| Formula | Space group | Functional | Hole mass (harmonic mean over directions) [m_e] |
|---|---|---|---|
| W4S7Te | Cm | WC | 0.738 |